Q: What does r²SCAN+rVV10 give for Ba4Te3S in Pmmm?
A: The u_rms(S) along a at 298 K is 0.115 Å, the square root of the b-axis mean-square displacement of S at 298 K is 0.147 Å and the rms thermal displacement of S atoms parallel to c at 298 K is 0.118 Å.

Q: What does r²SCAN give for AsIrO₆Zn in P3̄1c, trigonal?
A: The rms thermal displacement of Zn atoms parallel to c at 298 K is 0.087 Å, the rms thermal displacement of Zn atoms normal to the c axis at 298 K is 0.083 Å, the rms thermal displacement of Ir atoms parallel to c at 298 K is 0.061 Å, the rms thermal displacement of Ir atoms normal to the c axis at 298 K is 0.054 Å, the rms thermal displacement of As atoms parallel to c at 298 K is 0.076 Å and the rms thermal displacement of As atoms normal to the c axis at 298 K is 0.059 Å.

Q: What does r²SCAN+rVV10 give for As₂SeTe₂ in R3̄m, rhombohedral?
A: The rms thermal displacement of As atoms parallel to c at 298 K is 0.168 Å, the rms thermal displacement of As atoms normal to the c axis at 298 K is 0.135 Å, the rms thermal displacement of Te atoms parallel to c at 298 K is 0.106 Å, the rms thermal displacement of Te atoms normal to the c axis at 298 K is 0.104 Å, the rms thermal displacement of Se atoms parallel to c at 298 K is 0.135 Å and the rms thermal displacement of Se atoms normal to the c axis at 298 K is 0.110 Å.

Task: estimate the r²SCAN result for B₂GaLi₃O₆ in P1̄, triclinic.
Answer: u_rms(B) along a at 298 K 0.074 Å, square root of the b-axis mean-square displacement of B at 298 K 0.089 Å, rms thermal displacement of B atoms parallel to c at 298 K 0.085 Å, u_rms(O) along a at 298 K 0.082 Å, square root of the b-axis mean-square displacement of O at 298 K 0.107 Å and rms thermal displacement of O atoms parallel to c at 298 K 0.101 Å

Q: What does r²SCAN+rVV10 give for Rb2AgPS4 in P-1?
A: The u_rms(Rb) along a at 298 K is 0.167 Å, the square root of the b-axis mean-square displacement of Rb at 298 K is 0.161 Å, the rms thermal displacement of Rb atoms parallel to c at 298 K is 0.182 Å, the u_rms(Ag) along a at 298 K is 0.177 Å, the square root of the b-axis mean-square displacement of Ag at 298 K is 0.205 Å and the rms thermal displacement of Ag atoms parallel to c at 298 K is 0.152 Å.

Task: estimate the r²SCAN result for BiO₄P in P2₁/m, monoclinic.
Answer: u_rms(Bi) along a at 298 K 0.085 Å, square root of the b-axis mean-square displacement of Bi at 298 K 0.085 Å, rms thermal displacement of Bi atoms parallel to c at 298 K 0.085 Å, u_rms(P) along a at 298 K 0.080 Å, square root of the b-axis mean-square displacement of P at 298 K 0.075 Å and rms thermal displacement of P atoms parallel to c at 298 K 0.075 Å

Task: estimate the r²SCAN result for GaO₆RuSb in P4₂nm, tetragonal.
Answer: rms thermal displacement of O atoms parallel to c at 298 K 0.059 Å and rms thermal displacement of O atoms normal to the c axis at 298 K 0.072 Å

Q: What does r²SCAN+rVV10 give for CuSbSe₃Sr in P2₁/m, monoclinic?
A: The u_rms(Sr) along a at 298 K is 0.116 Å, the square root of the b-axis mean-square displacement of Sr at 298 K is 0.095 Å, the rms thermal displacement of Sr atoms parallel to c at 298 K is 0.132 Å, the u_rms(Cu) along a at 298 K is 0.150 Å, the square root of the b-axis mean-square displacement of Cu at 298 K is 0.135 Å and the rms thermal displacement of Cu atoms parallel to c at 298 K is 0.144 Å.

Task: estimate the r²SCAN result for Gd2OS2 in P21/c.
Answer: u_rms(S) along a at 298 K 0.087 Å, square root of the b-axis mean-square displacement of S at 298 K 0.086 Å and rms thermal displacement of S atoms parallel to c at 298 K 0.087 Å

Q: What does r²SCAN+rVV10 give for F₈Ge₃ in P2₁/c, monoclinic?
A: The u_rms(Ge) along a at 298 K is 0.118 Å, the square root of the b-axis mean-square displacement of Ge at 298 K is 0.118 Å, the rms thermal displacement of Ge atoms parallel to c at 298 K is 0.114 Å, the u_rms(F) along a at 298 K is 0.140 Å, the square root of the b-axis mean-square displacement of F at 298 K is 0.128 Å and the rms thermal displacement of F atoms parallel to c at 298 K is 0.136 Å.

Task: estimate the r²SCAN result for Ac₃Ga₅O₁₄Pb in P321, trigonal.
Answer: rms thermal displacement of Pb atoms parallel to c at 298 K 0.065 Å, rms thermal displacement of Pb atoms normal to the c axis at 298 K 0.076 Å, rms thermal displacement of Ga atoms parallel to c at 298 K 0.071 Å, rms thermal displacement of Ga atoms normal to the c axis at 298 K 0.081 Å, rms thermal displacement of Ac atoms parallel to c at 298 K 0.079 Å and rms thermal displacement of Ac atoms normal to the c axis at 298 K 0.079 Å

Q: What does r²SCAN+U+rVV10 give for CrF₄ in C2/c, monoclinic?
A: The u_rms(Cr) along a at 298 K is 0.094 Å, the square root of the b-axis mean-square displacement of Cr at 298 K is 0.097 Å, the rms thermal displacement of Cr atoms parallel to c at 298 K is 0.076 Å, the u_rms(F) along a at 298 K is 0.123 Å, the square root of the b-axis mean-square displacement of F at 298 K is 0.122 Å and the rms thermal displacement of F atoms parallel to c at 298 K is 0.113 Å.

Task: estimate the r²SCAN result for HfMoSi in Pnma, orthorhombic.
Answer: u_rms(Hf) along a at 298 K 0.059 Å, square root of the b-axis mean-square displacement of Hf at 298 K 0.056 Å, rms thermal displacement of Hf atoms parallel to c at 298 K 0.058 Å, u_rms(Mo) along a at 298 K 0.053 Å, square root of the b-axis mean-square displacement of Mo at 298 K 0.055 Å and rms thermal displacement of Mo atoms parallel to c at 298 K 0.049 Å

Task: estimate the r²SCAN result for Fe₅Ni₂ in I4/mmm, tetragonal.
Answer: rms thermal displacement of Fe atoms parallel to c at 298 K 0.071 Å, rms thermal displacement of Fe atoms normal to the c axis at 298 K 0.072 Å, rms thermal displacement of Ni atoms parallel to c at 298 K 0.079 Å and rms thermal displacement of Ni atoms normal to the c axis at 298 K 0.095 Å

Task: estimate the r²SCAN+rVV10 result for AlBa₃ClS₄ in Pnma, orthorhombic.
Answer: u_rms(S) along a at 298 K 0.117 Å, square root of the b-axis mean-square displacement of S at 298 K 0.110 Å, rms thermal displacement of S atoms parallel to c at 298 K 0.117 Å, u_rms(Cl) along a at 298 K 0.115 Å, square root of the b-axis mean-square displacement of Cl at 298 K 0.149 Å and rms thermal displacement of Cl atoms parallel to c at 298 K 0.136 Å

Q: What does r²SCAN give for Na4NpO5 in I4/m?
A: The rms thermal displacement of Na atoms parallel to c at 298 K is 0.091 Å, the rms thermal displacement of Na atoms normal to the c axis at 298 K is 0.118 Å, the rms thermal displacement of Np atoms parallel to c at 298 K is 0.058 Å, the rms thermal displacement of Np atoms normal to the c axis at 298 K is 0.070 Å, the rms thermal displacement of O atoms parallel to c at 298 K is 0.085 Å and the rms thermal displacement of O atoms normal to the c axis at 298 K is 0.090 Å.

Task: estimate the r²SCAN result for spinel CuInS₄Sn in Imma, orthorhombic.
Answer: u_rms(Cu) along a at 298 K 0.107 Å, square root of the b-axis mean-square displacement of Cu at 298 K 0.136 Å, rms thermal displacement of Cu atoms parallel to c at 298 K 0.119 Å, u_rms(In) along a at 298 K 0.101 Å, square root of the b-axis mean-square displacement of In at 298 K 0.091 Å and rms thermal displacement of In atoms parallel to c at 298 K 0.100 Å

Q: What does r²SCAN give for BaF₄H₂O₂Te in Pmn2₁, orthorhombic?
A: The u_rms(F) along a at 298 K is 0.153 Å, the square root of the b-axis mean-square displacement of F at 298 K is 0.149 Å and the rms thermal displacement of F atoms parallel to c at 298 K is 0.150 Å.

Q: What does r²SCAN+U give for F₇FeSr₂ in P2₁/c, monoclinic?
A: The u_rms(Sr) along a at 298 K is 0.091 Å, the square root of the b-axis mean-square displacement of Sr at 298 K is 0.084 Å, the rms thermal displacement of Sr atoms parallel to c at 298 K is 0.084 Å, the u_rms(Fe) along a at 298 K is 0.078 Å, the square root of the b-axis mean-square displacement of Fe at 298 K is 0.076 Å and the rms thermal displacement of Fe atoms parallel to c at 298 K is 0.077 Å.

Q: What does r²SCAN+rVV10 give for HfIn₃Se₈Y₃ in R3̄m, rhombohedral?
A: The rms thermal displacement of Y atoms parallel to c at 298 K is 0.116 Å, the rms thermal displacement of Y atoms normal to the c axis at 298 K is 0.088 Å, the rms thermal displacement of In atoms parallel to c at 298 K is 0.177 Å, the rms thermal displacement of In atoms normal to the c axis at 298 K is 0.162 Å, the rms thermal displacement of Hf atoms parallel to c at 298 K is 0.103 Å and the rms thermal displacement of Hf atoms normal to the c axis at 298 K is 0.090 Å.

Task: estimate the r²SCAN result for GdO2 in C2/m.
Answer: u_rms(Gd) along a at 298 K 0.067 Å, square root of the b-axis mean-square displacement of Gd at 298 K 0.064 Å, rms thermal displacement of Gd atoms parallel to c at 298 K 0.064 Å, u_rms(O) along a at 298 K 0.080 Å, square root of the b-axis mean-square displacement of O at 298 K 0.080 Å and rms thermal displacement of O atoms parallel to c at 298 K 0.080 Å

Q: What does r²SCAN+rVV10 give for BaSiS3 in C2/c?
A: The u_rms(S) along a at 298 K is 0.132 Å, the square root of the b-axis mean-square displacement of S at 298 K is 0.131 Å and the rms thermal displacement of S atoms parallel to c at 298 K is 0.123 Å.

Task: estimate the r²SCAN+rVV10 result for CsNdTe₃Zn in Cmcm, orthorhombic.
Answer: u_rms(Zn) along a at 298 K 0.138 Å, square root of the b-axis mean-square displacement of Zn at 298 K 0.152 Å, rms thermal displacement of Zn atoms parallel to c at 298 K 0.124 Å, u_rms(Te) along a at 298 K 0.114 Å, square root of the b-axis mean-square displacement of Te at 298 K 0.128 Å and rms thermal displacement of Te atoms parallel to c at 298 K 0.121 Å

Q: What does r²SCAN give for BeO₄Y₂ in Pnma, orthorhombic?
A: The u_rms(O) along a at 298 K is 0.075 Å, the square root of the b-axis mean-square displacement of O at 298 K is 0.081 Å and the rms thermal displacement of O atoms parallel to c at 298 K is 0.095 Å.